Simulation summary

amorphous InGaZnO4 of low density (5.53 g/cm³), O atom (neighbours In at 2.03 Å (which has 6 O), In at 2.04 Å (5 O), In at 2.19 Å (5 O)), defect-free, quenched sample 4, 1 eV broadening, energy scale calibrated to ZnO's measured peak by r²SCAN with half a core hole (remark: such values missed their lab check; a learned potential made the glass) => peak energy of the O K-edge absorption (5th of 5 peaks) 545.0 eV
amorphous In-Ga-Zn oxide (In:Ga:Zn = 2:1:2), O atom (neighbours Zn at 2.10 Å (which has 6 O), In at 2.11 Å (6 O), In at 2.20 Å (5 O), In at 2.28 Å (6 O)), defect-free, quenched sample 4, 1 eV broadening, energy scale calibrated to ZnO's measured peak by LAK with a full core hole on r²SCAN geometries (remark: such values missed their lab check; a learned potential made the glass) => peak energy of the O K-edge absorption (5th of 5 peaks) 546.5 eV
a-InGaZnO (In:Ga:Zn = 1:2:1), O atom (neighbours Ga at 1.84 Å (which has 4 O), Ga at 1.89 Å (4 O), In at 2.17 Å (5 O); 2.66 Å from the defect) at an O vacancy (charge 0; the missing O was bonded to 3 Ga; nearest metals Ga at 1.6 Å, Ga at 1.6 Å, Ga at 2.4 Å, Ga at 3.2 Å and Zn at 3.4 Å), 1 eV broadening, energy scale calibrated to ZnO's measured peak by r²SCAN with half a core hole (remark: such values missed their lab check; a learned potential made the glass) => peak energy of the O K-edge absorption (5th of 5 peaks) 545.7 eV
a-InGaZnO (In:Ga:Zn = 2:1:1), O atom (neighbours In at 2.07 Å (which has 5 O), In at 2.12 Å (6 O), In at 2.15 Å (6 O)), defect-free, quenched sample 1, 1 eV broadening, energy scale calibrated to ZnO's measured peak by r²SCAN with half a core hole (remark: such values missed their lab check; a learned potential made the glass) => peak energy of the O K-edge absorption (5th of 5 peaks) 545.6 eV
a-InGaZnO (In:Ga:Zn = 4:2:3), O atom (neighbours Ga at 2.03 Å (which has 5 O), In at 2.07 Å (5 O), In at 2.16 Å (5 O)), defect-free, quenched sample 2, 1 eV broadening, energy scale calibrated to ZnO's measured peak by r²SCAN with a full core hole (remark: such values missed their lab check; a learned potential made the glass) => peak energy of the O K-edge absorption (5th of 5 peaks) 540.2 eV
a-InGaZnO (In:Ga:Zn = 1:1:4), O atom (neighbours Ga at 1.83 Å (which has 4 O), Zn at 1.98 Å (4 O), In at 2.14 Å (5 O)), defect-free, quenched sample 3, 1 eV broadening, energy scale calibrated to ZnO's measured peak by r²SCAN with a full core hole (remark: such values missed their lab check; a learned potential made the glass) => peak energy of the O K-edge absorption (5th of 5 peaks) 544.9 eV
amorphous In2O3 (a-In2O3), O atom (neighbours In at 2.13 Å (which has 5 O), In at 2.24 Å (5 O), In at 2.29 Å (5 O), In at 2.52 Å (6 O); 2.71 Å from the defect) at an O vacancy (charge +2; the missing O was bonded to 3 In; nearest metals In at 2.2 Å, In at 2.4 Å, In at 2.6 Å, In at 3.2 Å and In at 3.6 Å), 1 eV broadening, energy scale calibrated to ZnO's measured peak by LAK with a full core hole on r²SCAN geometries (remark: such values missed their lab check; a learned potential made the glass) => peak energy of the O K-edge absorption (5th of 5 peaks) 544.6 eV